Simulation summary

With DFT-r2SCAN, we obtain for the intermetallic TiCd (100) surface (space group P4/nmm) (7.2 Å film) a DOS near E<sub>F</sub> (about ±0.2 eV) of 1.193 states/eV per atom.